DFT results

Formula & Case & Theory & Remark & Initial-state O 1s binding-energy shift caused by the defect (one atom 3.0 Å from the defect's centre) [eV] & Initial-state O 1s binding-energy shift caused by the defect (one atom 3.1 Å from the defect's centre) [eV] & Initial-state Al 2p binding-energy shift caused by the defect (one atom 3.4 Å from the defect's centre) [eV] & Initial-state O 1s binding-energy shift caused by the defect (one atom 3.5 Å from the defect's centre) [eV] \\
\hline
amorphous Al$_{2}$O$_{3}$ film on amorphous SiO$_{2}$ & O vacancy (charge 0; 3.7 Å into the amorphous Al2O3 from the interface; nearest its centre are Al at 1.5 Å, Al at 1.6 Å and Al at 1.8 Å) in a stack & PBEsol on HSE06 geometries & atoms' shifts narrowly missed their lab check; one small model of the interface & -0.11 & -0.03 & 0.10 & 0.01 \\